DFT results

- ZnGe2P2Se2 [Pm]: HSE06 calculated Eg^dir 0.56 eV
- sodium lutetium sulfide [R-3m]: HSE06 calculated Eg^dir 4.34 eV